Relaxed structures from a DFT study of these cases:
- the reaction CuCl2* + PMe3(g) → CuCl2(PMe3)* at a top Cu atom (originally bonded to 3 O) on bare CuO(111)
- the reaction CuCl2(PMe3)* + 2 H* (on O) → Cu vacancy holding 2 H + CuCl2(PMe3)(g) at a top Cu atom (originally bonded to 3 O) on bare CuO(111)
- the reaction Cu* + 2 HCl(g) + PMe3(g) → Cu vacancy holding 2 H + CuCl2(PMe3)(g) at a top Cu atom (originally bonded to 3 O) on bare CuO(111)
- the etch reaction CuO(s) + 2 HCl(g) + PMe3(g) → CuCl2(PMe3)(g) + H2O(g) of bulk CuO (P21/c)
- a top Cu atom (originally bonded to 3 O) carrying 2 Cl (the surface has 2 H on its O atoms) on bare CuO(111)
- a top Cu atom (originally bonded to 3 O) carrying 2 Cl and 1 PMe3 (the surface has 2 H on its O atoms) on bare CuO(111)

They can include metastable forms and reference structures, such as a clean host or a free molecule. Learned potentials proposed many of the starting structures, and made any amorphous part.

A slab (C3Cl2Cu64H11O64P), relaxed in r2SCAN+rVV10 with the first 32 atoms held:
145
Lattice="11.4928 0 0 -4.6043 12.0532 0 0 0 27.5" pbc="T T F"
O -0.957 4.084 6
O 1.908 4.104 6.036
O 4.789 4.084 6
O 7.654 4.104 6.036
O -3.258 10.11 6.002
O -0.391 10.13 6.024
O 2.489 10.11 6.002
O 5.355 10.13 6.024
Cu 0.477 5.282 6.406
Cu 3.379 5.284 6.414
Cu 6.224 5.282 6.406
Cu 9.125 5.284 6.414
Cu -1.823 11.306 6.404
Cu 1.077 11.31 6.412
Cu 3.924 11.306 6.404
Cu 6.823 11.31 6.412
Cu 1.653 2.388 6.542
Cu 4.533 2.367 6.522
Cu 7.399 2.388 6.542
Cu 10.28 2.367 6.522
Cu -0.644 8.418 6.542
Cu 2.236 8.392 6.523
Cu 5.103 8.418 6.542
Cu 7.982 8.392 6.523
O 1.373 0.529 6.86
O 4.236 0.52 6.859
O 7.12 0.529 6.86
O 9.982 0.52 6.859
O 1.934 6.548 6.859
O 7.68 6.548 6.859
O -0.93 6.558 6.861
O 4.816 6.558 6.861
O 10.319 2.587 8.441
O 2.285 8.616 8.436
O 8.039 8.612 8.437
O 1.675 2.56 8.464
O 4.574 2.558 8.451
O 7.427 2.562 8.464
O -0.612 8.589 8.473
O 5.135 8.59 8.462
Cu 1.388 0.712 8.819
Cu 4.254 0.715 8.842
Cu 7.131 0.714 8.818
Cu 10.003 0.749 8.812
Cu -0.886 6.749 8.839
Cu 4.861 6.746 8.823
Cu 1.989 6.782 8.808
Cu 7.731 6.78 8.811
Cu 0.266 3.792 8.886
Cu 3.117 3.762 8.862
Cu 6.01 3.781 8.884
Cu 8.862 3.776 8.866
Cu -2.022 9.808 8.919
Cu 0.82 9.785 8.906
Cu 3.723 9.812 8.895
Cu 6.57 9.789 8.874
O 4.556 4.945 9.346
O 1.705 4.974 9.335
O 7.443 4.974 9.343
O -1.19 4.955 9.367
O -3.486 10.961 9.366
O 2.261 10.963 9.366
O 5.156 10.993 9.359
O -0.593 10.962 9.467
O 1.405 1.039 10.729
O 7.144 1.043 10.729
O 10 1.009 10.75
O 2.062 7.035 10.742
O 7.79 7.035 10.749
O 4.944 7.065 10.74
O 4.255 1 10.785
O -0.804 7.068 10.777
Cu -0.059 2.191 11.199
Cu 2.838 2.216 11.229
Cu 5.684 2.199 11.203
Cu 8.584 2.211 11.225
Cu 3.484 8.227 11.24
Cu 1.739 5.224 11.266
Cu 7.463 5.226 11.275
Cu -1.144 5.255 11.289
Cu 4.603 5.271 11.264
Cu -2.284 8.213 11.255
Cu 0.67 8.22 11.293
Cu 6.39 8.244 11.271
Cu -3.446 11.287 11.277
Cu 2.306 11.289 11.277
Cu 5.186 11.254 11.301
Cu -0.558 11.267 11.434
O 1.372 3.396 11.65
O 4.272 3.427 11.643
O 10.018 3.41 11.644
O 7.12 3.394 11.662
O 4.925 9.419 11.686
O 7.82 9.448 11.738
O 2.086 9.452 11.738
O -0.809 9.403 11.853
H -0.854 9.236 12.824
O 1.787 5.424 13.221
O 7.469 5.439 13.231
O 4.621 5.482 13.225
O -3.387 11.563 13.179
O 2.305 11.577 13.189
O -1.138 5.403 13.26
O 5.215 11.493 13.255
O -0.482 11.653 13.337
Cu 1.446 3.613 13.575
Cu 7.181 3.616 13.585
Cu 10.081 3.554 13.575
Cu 4.345 3.661 13.569
Cu 4.917 9.652 13.597
Cu -0.215 0.708 13.709
Cu 8.383 0.708 13.698
Cu 2.623 0.805 13.693
Cu 5.546 0.811 13.698
Cu 0.333 6.634 13.667
Cu 3.217 6.743 13.651
Cu 6.049 6.735 13.667
Cu 8.918 6.654 13.682
Cu -3.549 9.67 13.679
Cu 1.956 9.691 13.67
O 1.743 7.841 13.922
O -1.103 7.88 14.029
O 7.521 7.863 13.992
O 9.841 1.862 14.138
O 4.647 7.931 14.105
O 1.189 1.928 14.174
O 6.981 1.916 14.171
O 4.127 1.98 14.173
H -1.145 8.273 14.913
Cu -0.682 11.237 15.282
Cl -2.644 10.077 15.73
Cl 1.361 10.207 15.782
H 2.473 2.314 16.42
H 5.412 2.253 16.434
P 3.903 0.498 17.068
H 6.259 0.932 17.238
H 1.56 1.021 17.189
C 2.479 1.605 17.248
C 5.364 1.553 17.268
H 2.52 2.134 18.203
H 5.321 2.094 18.216
H -1.627 10.915 18.57
H 0.142 10.882 18.58
C -0.73 11.535 18.574
H 3.88 0.109 19.468

A slab (C3Cl2Cu64H11O64P), relaxed in r2SCAN+rVV10 with the first 32 atoms held:
145
Lattice="11.4928 0 0 -4.6043 12.0532 0 0 0 27.5" pbc="T T F"
O -0.957 4.084 6
O 1.908 4.104 6.036
O 4.789 4.084 6
O 7.654 4.104 6.036
O -3.258 10.11 6.002
O -0.391 10.13 6.024
O 2.489 10.11 6.002
O 5.355 10.13 6.024
Cu 0.477 5.282 6.406
Cu 3.379 5.284 6.414
Cu 6.224 5.282 6.406
Cu 9.125 5.284 6.414
Cu -1.823 11.306 6.404
Cu 1.077 11.31 6.412
Cu 3.924 11.306 6.404
Cu 6.823 11.31 6.412
Cu 1.653 2.388 6.542
Cu 4.533 2.367 6.522
Cu 7.399 2.388 6.542
Cu 10.28 2.367 6.522
Cu -0.644 8.418 6.542
Cu 2.236 8.392 6.523
Cu 5.103 8.418 6.542
Cu 7.982 8.392 6.523
O 1.373 0.529 6.86
O 4.236 0.52 6.859
O 7.12 0.529 6.86
O 9.982 0.52 6.859
O 1.934 6.548 6.859
O 7.68 6.548 6.859
O -0.93 6.558 6.861
O 4.816 6.558 6.861
O 10.324 2.583 8.442
O 2.295 8.613 8.438
O 8.05 8.615 8.435
O 1.677 2.563 8.464
O 4.574 2.557 8.455
O 7.429 2.558 8.464
O -0.601 8.58 8.468
O 5.148 8.59 8.46
Cu 1.403 0.71 8.817
Cu 4.265 0.711 8.847
Cu 7.14 0.705 8.813
Cu 10.018 0.743 8.812
Cu -0.885 6.747 8.844
Cu 1.984 6.79 8.819
Cu 4.864 6.75 8.817
Cu 7.744 6.788 8.816
Cu 0.268 3.794 8.884
Cu 3.118 3.764 8.858
Cu 6.013 3.782 8.876
Cu 8.863 3.772 8.858
Cu -2.008 9.798 8.932
Cu 0.826 9.777 8.906
Cu 3.734 9.806 8.895
Cu 6.584 9.789 8.874
O 4.558 4.949 9.331
O 1.707 4.982 9.334
O 7.447 4.979 9.33
O -1.192 4.95 9.361
O 2.271 10.95 9.371
O -3.473 10.96 9.366
O -0.581 10.963 9.444
O 5.166 10.988 9.362
O 1.438 1.036 10.726
O 7.176 1.027 10.72
O 4.941 7.07 10.734
O 4.285 0.964 10.8
O 10.037 0.994 10.753
O -0.796 7.044 10.783
O 7.819 7.047 10.754
O 2.033 7.061 10.771
Cu -0.022 2.184 11.191
Cu 2.876 2.202 11.219
Cu 5.712 2.181 11.187
Cu 8.612 2.197 11.211
Cu 4.625 5.266 11.239
Cu -1.134 5.237 11.276
Cu 1.748 5.238 11.258
Cu 7.494 5.231 11.257
Cu -2.242 8.241 11.297
Cu 3.477 8.226 11.251
Cu 6.405 8.239 11.266
Cu 0.615 8.266 11.308
Cu 5.219 11.239 11.303
Cu -3.404 11.281 11.273
Cu 2.331 11.277 11.271
Cu -0.533 11.183 11.431
O 1.411 3.401 11.64
O 4.306 3.418 11.622
O 7.147 3.388 11.64
O 10.048 3.384 11.638
O 4.929 9.407 11.695
O 7.813 9.456 11.744
O -0.815 9.373 11.821
O 2.083 9.439 11.803
O -1.098 5.339 13.238
O 7.519 5.437 13.205
O 1.835 5.468 13.213
O 4.683 5.476 13.196
O -3.299 11.56 13.175
O 2.382 11.613 13.176
O 5.291 11.476 13.261
O -0.375 11.651 13.34
Cu 4.415 3.654 13.545
Cu 10.14 3.5 13.567
Cu 1.531 3.631 13.556
Cu 7.24 3.618 13.562
Cu 4.98 9.637 13.603
Cu -0.128 0.689 13.707
Cu 8.47 0.707 13.704
Cu 2.713 0.798 13.664
Cu 5.623 0.83 13.679
Cu 3.299 6.707 13.681
Cu 6.119 6.739 13.653
Cu -3.44 9.654 13.659
Cu 1.988 9.793 13.688
Cu 0.339 6.533 13.765
Cu 8.969 6.587 13.781
O 7.599 7.857 14.001
O 1.278 1.937 14.115
O 4.699 7.914 14.131
O 9.932 1.826 14.181
O 7.064 1.919 14.163
O 4.207 1.982 14.163
O 1.777 7.864 14.194
O -1.054 7.419 14.651
H -1.091 8.382 14.722
H 1.746 7.997 15.156
Cu -0.593 11.277 15.266
Cl -2.489 10.04 15.681
Cl 1.577 10.299 15.835
H 2.46 2.264 16.402
H 5.404 2.34 16.447
P 3.972 0.517 17.063
H 1.611 0.944 17.198
H 6.309 1.057 17.249
C 2.504 1.568 17.24
C 5.384 1.635 17.278
H 2.527 2.113 18.187
H 5.314 2.17 18.228
H -1.496 10.898 18.565
H 0.272 10.952 18.6
C -0.631 11.562 18.577
H 3.937 0.14 19.468

A slab (C3Cl2Cu64H11O64P), relaxed in r2SCAN+rVV10 with the first 32 atoms held:
145
Lattice="11.4928 0 0 -4.6043 12.0532 0 0 0 27.5" pbc="T T F"
O -0.957 4.084 6
O 1.908 4.104 6.036
O 4.789 4.084 6
O 7.654 4.104 6.036
O -3.258 10.11 6.002
O -0.391 10.13 6.024
O 2.489 10.11 6.002
O 5.355 10.13 6.024
Cu 0.477 5.282 6.406
Cu 3.379 5.284 6.414
Cu 6.224 5.282 6.406
Cu 9.125 5.284 6.414
Cu -1.823 11.306 6.404
Cu 1.077 11.31 6.412
Cu 3.924 11.306 6.404
Cu 6.823 11.31 6.412
Cu 1.653 2.388 6.542
Cu 4.533 2.367 6.522
Cu 7.399 2.388 6.542
Cu 10.28 2.367 6.522
Cu -0.644 8.418 6.542
Cu 2.236 8.392 6.523
Cu 5.103 8.418 6.542
Cu 7.982 8.392 6.523
O 1.373 0.529 6.86
O 4.236 0.52 6.859
O 7.12 0.529 6.86
O 9.982 0.52 6.859
O 1.934 6.548 6.859
O 7.68 6.548 6.859
O -0.93 6.558 6.861
O 4.816 6.558 6.861
O 10.328 2.583 8.442
O 2.297 8.612 8.438
O 8.052 8.614 8.434
O 1.682 2.565 8.463
O 4.578 2.556 8.456
O 7.432 2.559 8.464
O -0.598 8.584 8.467
O 5.15 8.589 8.462
Cu 1.407 0.713 8.814
Cu 7.144 0.707 8.813
Cu 10.021 0.744 8.813
Cu -0.881 6.747 8.836
Cu 4.868 6.748 8.821
Cu 1.99 6.787 8.819
Cu 7.744 6.785 8.815
Cu 4.27 0.711 8.852
Cu 0.273 3.794 8.884
Cu 3.123 3.763 8.862
Cu 6.017 3.78 8.882
Cu 8.866 3.772 8.859
Cu -2.006 9.802 8.926
Cu 0.829 9.781 8.903
Cu 3.737 9.807 8.895
Cu 6.586 9.789 8.874
O 4.562 4.946 9.341
O 1.712 4.98 9.341
O 7.45 4.977 9.336
O -1.188 4.95 9.357
O -3.47 10.963 9.36
O -0.578 10.963 9.45
O 2.275 10.953 9.368
O 5.169 10.989 9.364
O 1.445 1.04 10.722
O 7.186 1.032 10.72
O 7.821 7.047 10.749
O 4.952 7.066 10.74
O 4.295 0.962 10.807
O 10.045 0.999 10.754
O -0.788 7.05 10.765
O 2.047 7.056 10.772
Cu -0.014 2.188 11.193
Cu 2.886 2.199 11.226
Cu 5.723 2.18 11.2
Cu 8.621 2.202 11.216
Cu 3.49 8.225 11.249
Cu -1.123 5.242 11.271
Cu 1.766 5.232 11.267
Cu 7.504 5.231 11.266
Cu 4.64 5.261 11.25
Cu -2.242 8.246 11.265
Cu 6.412 8.242 11.267
Cu 0.631 8.266 11.286
Cu 5.222 11.243 11.304
Cu -3.404 11.287 11.265
Cu 2.339 11.282 11.268
Cu -0.532 11.186 11.442
O 4.316 3.414 11.635
O 10.058 3.392 11.64
O 1.421 3.398 11.651
O 7.158 3.391 11.654
O 4.936 9.41 11.697
O 7.822 9.462 11.736
O -0.806 9.369 11.832
O 2.094 9.441 11.788
O -1.08 5.358 13.243
O 7.552 5.439 13.223
O 1.864 5.453 13.232
O 4.711 5.46 13.21
O -3.31 11.57 13.162
O 2.388 11.61 13.171
O 5.288 11.48 13.262
O -0.396 11.632 13.351
H -0.938 8.55 13.518
Cu 10.145 3.514 13.567
Cu 1.544 3.622 13.567
Cu 4.419 3.638 13.56
Cu 7.263 3.62 13.575
Cu 4.992 9.637 13.605
Cu -0.135 0.697 13.707
Cu 8.464 0.714 13.705
Cu 2.706 0.794 13.674
Cu 5.616 0.82 13.696
Cu 0.368 6.576 13.65
Cu -2.489 6.655 13.669
Cu 3.331 6.695 13.69
Cu 6.141 6.731 13.66
Cu -3.466 9.673 13.661
Cu 2.011 9.794 13.679
O 7.607 7.867 13.973
O 1.272 1.935 14.13
O -1.001 7.779 14.125
O 4.724 7.911 14.133
O 9.927 1.838 14.177
O 7.063 1.923 14.172
O 4.193 1.972 14.191
O 1.821 7.868 14.165
H 1.738 7.99 15.125
Cu -0.643 11.195 15.263
Cl -2.613 10.11 15.707
Cl 1.555 10.304 15.82
H 2.435 2.184 16.411
H 5.38 2.234 16.457
P 3.931 0.427 17.076
H 1.574 0.866 17.198
C 2.47 1.486 17.247
H 6.272 0.948 17.269
C 5.353 1.533 17.291
H 2.494 2.027 18.196
H 5.281 2.072 18.238
H -1.554 10.807 18.563
H 0.215 10.84 18.597
C -0.681 11.46 18.58
H 3.895 0.032 19.475

A slab (C3Cl2Cu64H11O64P), relaxed in r2SCAN+rVV10 with the first 32 atoms held:
145
Lattice="11.4928 0 0 -4.6043 12.0532 0 0 0 27.5" pbc="T T F"
O -0.957 4.084 6
O 1.908 4.104 6.036
O 4.789 4.084 6
O 7.654 4.104 6.036
O -3.258 10.11 6.002
O -0.391 10.13 6.024
O 2.489 10.11 6.002
O 5.355 10.13 6.024
Cu 0.477 5.282 6.406
Cu 3.379 5.284 6.414
Cu 6.224 5.282 6.406
Cu 9.125 5.284 6.414
Cu -1.823 11.306 6.404
Cu 1.077 11.31 6.412
Cu 3.924 11.306 6.404
Cu 6.823 11.31 6.412
Cu 1.653 2.388 6.542
Cu 4.533 2.367 6.522
Cu 7.399 2.388 6.542
Cu 10.28 2.367 6.522
Cu -0.644 8.418 6.542
Cu 2.236 8.392 6.523
Cu 5.103 8.418 6.542
Cu 7.982 8.392 6.523
O 1.373 0.529 6.86
O 4.236 0.52 6.859
O 7.12 0.529 6.86
O 9.982 0.52 6.859
O 1.934 6.548 6.859
O 7.68 6.548 6.859
O -0.93 6.558 6.861
O 4.816 6.558 6.861
O 4.579 2.558 8.449
O 10.322 2.586 8.442
O 2.293 8.614 8.436
O 8.047 8.609 8.438
O 1.679 2.558 8.465
O 7.432 2.561 8.465
O -0.605 8.587 8.473
O 5.143 8.587 8.463
Cu 1.39 0.709 8.82
Cu 4.256 0.714 8.837
Cu 7.135 0.711 8.818
Cu 10.006 0.746 8.812
Cu -0.877 6.747 8.84
Cu 4.87 6.744 8.825
Cu 1.997 6.78 8.808
Cu 7.741 6.778 8.814
Cu 0.27 3.79 8.886
Cu 3.122 3.761 8.86
Cu 6.014 3.782 8.882
Cu 8.866 3.775 8.866
Cu -2.016 9.805 8.92
Cu 0.827 9.782 8.904
Cu 3.73 9.808 8.895
Cu 6.577 9.785 8.875
O 4.56 4.945 9.342
O 1.709 4.974 9.333
O 7.448 4.973 9.345
O -1.186 4.954 9.367
O -3.48 10.957 9.369
O 2.268 10.958 9.366
O 5.163 10.99 9.358
O -0.587 10.96 9.464
O 1.404 1.036 10.73
O 7.144 1.037 10.73
O 2.079 7.034 10.743
O 4.962 7.058 10.744
O 4.255 1.001 10.775
O 10 1.005 10.75
O 7.812 7.03 10.754
O -0.785 7.066 10.779
Cu -0.059 2.189 11.196
Cu 2.837 2.219 11.217
Cu 5.682 2.202 11.185
Cu 8.583 2.206 11.224
Cu 3.504 8.222 11.243
Cu 1.749 5.223 11.264
Cu 7.476 5.22 11.278
Cu -1.133 5.253 11.289
Cu 4.609 5.261 11.265
Cu -2.264 8.211 11.259
Cu 0.688 8.219 11.295
Cu 6.41 8.238 11.275
Cu 5.199 11.248 11.301
Cu -3.432 11.283 11.282
Cu 2.312 11.284 11.276
Cu -0.538 11.272 11.427
O 1.368 3.398 11.642
O 4.27 3.42 11.63
O 10.017 3.408 11.641
O 7.118 3.388 11.659
O 4.945 9.414 11.687
O 7.839 9.444 11.745
O 2.108 9.45 11.75
O -0.789 9.408 11.853
H -0.833 9.243 12.824
O 1.81 5.419 13.219
O 7.49 5.414 13.239
O 4.637 5.476 13.224
O -3.355 11.556 13.189
O 2.291 11.58 13.196
O -1.117 5.392 13.259
O 5.238 11.485 13.256
O -0.445 11.664 13.331
Cu 10.102 3.545 13.57
Cu 1.478 3.606 13.569
Cu 7.163 3.593 13.582
Cu 4.376 3.659 13.588
Cu 3.24 6.735 13.649
Cu 4.945 9.641 13.599
Cu -0.19 0.698 13.706
Cu 8.405 0.695 13.704
Cu 2.659 0.788 13.697
Cu 5.56 0.791 13.706
Cu 0.353 6.622 13.667
Cu 8.937 6.638 13.684
Cu 6.071 6.719 13.669
Cu -3.514 9.656 13.69
Cu 1.961 9.679 13.677
O 1.764 7.83 13.913
O 7.542 7.846 13.986
O -1.084 7.864 14.02
O 1.226 1.913 14.15
O 9.867 1.853 14.135
O 4.669 7.923 14.105
O 6.976 1.885 14.178
O 4.178 1.961 14.163
H -1.131 8.274 14.897
Cu -0.666 11.254 15.349
Cl -2.61 10.033 15.738
Cl 1.362 10.168 15.774
H 2.729 2.577 16.349
H 5.633 2.218 16.423
P 3.939 0.622 17.038
H 1.649 1.379 17.052
C 2.619 1.863 17.164
H 6.311 0.87 17.334
C 5.472 1.565 17.28
H 2.667 2.379 18.126
H 5.424 2.155 18.199
H -0.019 10.996 18.642
H -1.776 11.18 18.568
C -0.83 11.722 18.581
H 3.807 0.326 19.454
